Within optB86b-vdW on r2SCAN geometries, hafnium diffusion by exchange with a vacancy in cobalt disilicide (CoSi$_2$) (space group Fm$\bar{3}$m) (initial configuration Hf on Co site plus V(Co), ground-state pair has Hf shifted to the Si site) (remark: not checked against measurements; a structure wasn't relaxed in its final electronic state; the host rearranges differently round the pair and the lone vacancy) is found to have a solute-vacancy binding energy (positive if they attract) of 1.19 eV.
Within optB86b-vdW on r2SCAN geometries, silicon diffusion by exchange with a vacancy in Al1 Os1 (space group Pm$\bar{3}$m) (initial configuration Si on Os site plus V(Os), ground-state pair has Si shifted to the Al site) (remark: not checked against measurements; the host rearranges differently round the pair and the lone vacancy) is found to have a solute-vacancy binding energy (positive if they attract) of 0.90 eV.
Manganese diffusion by exchange with a vacancy in Ru1 Ti1 (space group Pm$\bar{3}$m) (Ti-site substitutional–vacancy pair, vacancy also on the Ti site) was studied in r²SCAN (remark: not checked against measurements; may not be converged with the cell's size), where its solute-vacancy binding energy (positive if they attract) equals -0.23 eV.
K migration by the vacancy mechanism in TiB2 (space group P6/mmm) (on Ti's site, paired with a vacancy of Ti) was studied in RPBE on r2SCAN geometries (remark: not checked against measurements; may not be converged with the cell's size), where its solute-vacancy binding energy (positive if they attract) equals -0.14 eV.
Cobalt diffusion by exchange with a vacancy in hafnium diboride (HfB$_2$) (space group P6/mmm) (Hf-site substitutional–vacancy pair, vacancy also on the Hf site) was studied in RPBE on r2SCAN geometries (remark: not checked against measurements; may not be converged with the cell's size), where its solute-vacancy binding energy (positive if they attract) equals -0.03 eV.
Within r²SCAN, rhodium diffusion by exchange with a vacancy in tungsten carbide (WC) (space group P$\bar{6}$m2) (W-site substitutional–vacancy pair, vacancy also on the W site) (remark: not checked against measurements) is found to have a solute-vacancy binding energy (positive if they attract) of 0.64 eV.
Sn migration by the vacancy mechanism in Ni2Al3 (space group P-3m1) (on Al's site, paired with a vacancy of Al) was studied in optB86b-vdW on r2SCAN geometries (remark: not checked against measurements; the host rearranges differently round the pair and the lone vacancy; in the lowest pair an atom of Ni has filled the Al vacancy and left its own site empty), where its solute-vacancy binding energy (positive if they attract) equals 0.64 eV.
Manganese diffusion by exchange with a vacancy in Al1 Ir1 (space group Pm$\bar{3}$m) (Ir-site substitutional–vacancy pair, vacancy also on the Ir site) was studied in RPBE on r2SCAN geometries (remark: not checked against measurements; may not be converged with the cell's size), where its solute-vacancy binding energy (positive if they attract) equals -0.18 eV.
Within RPBE on r2SCAN geometries, antimony diffusion by exchange with a vacancy in zirconium nitride (ZrN) (space group Fm$\bar{3}$m) (Zr-site substitutional–vacancy pair, vacancy also on the Zr site) (remark: not checked against measurements) is found to have a solute-vacancy binding energy (positive if they attract) of 0.28 eV.
Within optB86b-vdW on r2SCAN geometries, rhenium diffusion by exchange with a vacancy in dimolybdenum carbide (Mo$_2$C) (space group Pbcn) (replacing molybdenum, paired with a molybdenum vacancy, with a < c < b) (remark: not checked against measurements) is found to have a solute-vacancy binding energy (positive if they attract) of 0.22 eV.
Iridium diffusion by exchange with a vacancy in vanadium nitride (VN) (space group P$\bar{6}$m2) (N-site substitutional–vacancy pair, vacancy also on the N site) was studied in RPBE on r2SCAN geometries (remark: not checked against measurements; may not be converged with the cell's size; the host rearranges differently round the pair and the lone vacancy), where its solute-vacancy binding energy (positive if they attract) equals 1.37 eV.
Within r²SCAN, V migration by the vacancy mechanism in Ta2C (space group P-3m1) (on Ta's site, paired with a vacancy of Ta) (remark: not checked against measurements) is found to have a solute-vacancy binding energy (positive if they attract) of 0.10 eV.